First-principles data

At the MVS level, Hf4Ta3 (space group I4/mmm) shows a density of states within about 0.2 eV of the Fermi energy of 1.448 states/eV per atom.

At the DFT-PBEsol level, Hf2Pt2Co2ZnGa (space group P-4m2) (at 1.5 GPa) shows a density of states within about 0.2 eV of the Fermi energy of 0.649 states/eV per atom, a spin polarization P close to the Fermi level of -20.69 % and a max. atomic spin moment m_s of 0.950 Bohr magnetons.

According to r2SCAN+D3(BJ), Re3S5Se (space group P3m1) has a density of states within about 0.2 eV of the Fermi energy of 0.884 states/eV per atom.

According to PBEsol+D3(BJ), ZnAs2 (space group P-3m1) has a density of states within about 0.2 eV of the Fermi energy of 0.350 states/eV per atom and a mean carrier speed at the Fermi energy of 9.214 10⁵ m/s.

At the DFT-PBEsol level, NdKO2 (space group R-3m) shows a density of states within about 0.2 eV of the Fermi energy of 1.113 states/eV per atom, a mean carrier speed at the Fermi energy of 0.871 10⁵ m/s, a spin polarization P close to the Fermi level of 100 % and a max. atomic spin moment m_s of 2.840 Bohr magnetons.

At the DFT-HSE06 level, Hf4Mo (space group C2/m) shows a density of states within about 0.2 eV of the Fermi energy of 0.759 states/eV per atom and an energy relative to the R-3m phase of 9.48 meV atom⁻¹.

According to DFT-PBEsol, Ga2PtFe (space group P4/mmm) has a density of states within about 0.2 eV of the Fermi energy of 0.434 states/eV per atom, a mean carrier speed at the Fermi energy of 3.996 10⁵ m/s, a spin polarization P close to the Fermi level of -8.69 % and a max. atomic spin moment m_s of 0.558 Bohr magnetons.

According to DFT-r2SCAN, A15 Ta3Au (space group Pm-3n) (-3% biaxial strain in the (111) plane, other dimensions held) has a density of states within about 0.2 eV of the Fermi energy of 1.329 states/eV per atom, a strain-induced change in total energy of 49.02 meV atom⁻¹ and a ⟨σ_∥⟩ (tension positive) of -15.81 GPa.

At the DFT-PBEsol level, Ni5Li (space group Cmmm) shows a density of states within about 0.2 eV of the Fermi energy of 1.238 states/eV per atom, a spin polarization P close to the Fermi level of -68.11 %, a max. atomic spin moment m_s of 0.526 Bohr magnetons and an energy relative to the P-62m phase of -0.68 meV atom⁻¹.

According to PBEsol+SOC, ordered Ge0.9Sn0.1 (space group I-4) has a density of states within about 0.2 eV of the Fermi energy of 0.017 states/eV per atom.

At the DFT (LDA) level, Hf5Te4 (space group I4/m) shows a density of states within about 0.2 eV of the Fermi energy of 0.559 states/eV per atom.

At the rev-vdW-DF2 level, ZnMg2S2Te (space group P3m1) shows a density of states within about 0.2 eV of the Fermi energy of 0.123 states/eV per atom.

According to DFT-HSE06, Ru6PtNi2 (space group P-3m1) (on the lattice of Fe6PtNi2) has a density of states within about 0.2 eV of the Fermi energy of 0.859 states/eV per atom.

According to DFT-PBEsol, InScPt2Ga2 (space group P-3m1) (at 5 GPa) has a density of states within about 0.2 eV of the Fermi energy of 0.432 states/eV per atom.

According to r2SCAN+rVV10, PbGe2C (space group P3m1) (at the lattice parameters of SnGe2C) has a density of states within about 0.2 eV of the Fermi energy of 0.278 states/eV per atom.

According to DFT-r2SCAN, Au3Cu (space group Pm-3m) (-2% biaxial strain in the (111) plane) (remark: doubtful) has a density of states within about 0.2 eV of the Fermi energy of 0.284 states/eV per atom, a mean carrier speed at the Fermi energy of 9.364 10⁵ m/s and a strain-induced change in total energy of 6.833 meV atom⁻¹.